First-principles data

According to PBEsol+DMFT at 600 K with a fixed double counting, paramagnetic, C$_{2}$MnSc (P6$_{3}$/mmc) (double counting: fixed, bands: pbesol, kelvin: 600) has a paramagnetic DMFT band gap of 0.0 eV, a DMFT mass renormalization of 4.13, a Sommerfeld coefficient γ per formula unit from DMFT of 39.5 mJ/(mol K²), a maximum single-axis long-lived local moment of the paramagnetic phase from DMFT of 1.75 μ_B and a largest DMFT instantaneous local moment m$_{inst}$ along the spin quantisation axis of 2.53 μ_B.
According to r²SCAN+DMFT at 600 K with a fixed double counting, paramagnetic, Au$_{2}$CCr$_{2}$ (P$\bar{3}$m1) (double counting: fixed, bands: r2scan, kelvin: 600) has a paramagnetic DMFT band gap of 0.0 eV, a maximum single-axis long-lived local moment of the paramagnetic phase from DMFT of 0.89 μ_B and a largest DMFT instantaneous local moment m$_{inst}$ along the spin quantisation axis of 2.20 μ_B.
According to PBEsol+DMFT at 600 K with a fixed double counting, paramagnetic, CoHfMn$_{3}$Sc (Cm) (double counting: fixed, bands: pbesol, kelvin: 600) has a paramagnetic DMFT band gap of 0.0 eV, a DMFT mass renormalization of 2.74, a Sommerfeld coefficient γ per formula unit from DMFT of 92.1 mJ/(mol K²), a local magnetic moment at long times in dynamical mean-field theory of 1.67 μ_B and an instantaneous local moment (DFT+DMFT) of 2.59 μ_B.
At the PBEsol+DMFT at 600 K with a fixed double counting, paramagnetic level, Ni$_{3}$Pd$_{5}$Te (C2/m) (double counting: fixed, bands: pbesol, kelvin: 600) shows a paramagnetic DMFT band gap of 0.0 eV, a DMFT mass renormalization of 2.46, a Sommerfeld coefficient γ per formula unit from DMFT of 93.4 mJ/(mol K²), a maximum single-axis long-lived local moment of the paramagnetic phase from DMFT of 0.59 μ_B and a largest DMFT instantaneous local moment m$_{inst}$ along the spin quantisation axis of 1.06 μ_B.
At the PBEsol+DMFT at 600 K with no U on the anions, paramagnetic level, calcite-type vanadium borate (R$\bar{3}$c) (double counting: following, bands: pbesol, kelvin: 600) shows a paramagnetic DMFT band gap of 0.8 eV, a maximum single-axis long-lived local moment of the paramagnetic phase from DMFT of 1.98 μ_B and a largest DMFT instantaneous local moment m$_{inst}$ along the spin quantisation axis of 2.21 μ_B.
According to r²SCAN+DMFT at 600 K with a fixed double counting, paramagnetic, NiMo6Te6 (C2/m) (double counting: fixed, bands: r2scan, kelvin: 600) has a paramagnetic DMFT band gap of 0.0 eV, a maximum single-axis long-lived local moment of the paramagnetic phase from DMFT of 0.81 μ_B and a largest DMFT instantaneous local moment m$_{inst}$ along the spin quantisation axis of 1.72 μ_B.
According to r²SCAN+DMFT at 600 K with a fixed double counting, paramagnetic, Ca3Lu2CrFe4C10 (Amm2) (double counting: fixed, bands: r2scan, kelvin: 600) has a paramagnetic DMFT band gap of 0.0 eV, a maximum single-axis long-lived local moment of the paramagnetic phase from DMFT of 0.90 μ_B and a largest DMFT instantaneous local moment m$_{inst}$ along the spin quantisation axis of 2.10 μ_B.
According to r²SCAN+DMFT at 600 K with a fixed double counting, paramagnetic, Co3Se4 (C2/m) (double counting: fixed, bands: r2scan, kelvin: 600) has a paramagnetic DMFT band gap of 0.0 eV, a DMFT mass renormalization of 1.40, a Sommerfeld coefficient γ per formula unit from DMFT of 9.1 mJ/(mol K²), a maximum single-axis long-lived local moment of the paramagnetic phase from DMFT of 0.25 μ_B and a largest DMFT instantaneous local moment m$_{inst}$ along the spin quantisation axis of 1.36 μ_B.